Computed values

diamond cubic Si in Fd-3m, Al on Si's site next to interstitial Cu, charge 0, C3v symmetry
functional: HSE06 at r2SCAN's lattice
bond length Al-Si (the shortest at the defect, 64-site cell, one k-point): 2.356 Å